According to BEEF-vdW, MgLuAlO4 (R3m) (remark: doubtful: it includes the strain energy of another functional's geometry) has an enthalpy of formation of -3.16 eV atom⁻¹.